HSE06 hybrid DFT gives RhAu4 (space group I4/m) (remark: doubtful: it includes the strain energy of another functional's geometry) a formation energy from the elements of 0.11 eV atom⁻¹.